GGA-PBEsol predicts that Au₃PS₄ [Pmn2₁] (remark: doubtful: it relaxed to a cell whose proportions differ from the given one's by over 8%; without LO-TO splitting) has a highest-frequency Γ mode without LO–TO splitting of 534 cm-1.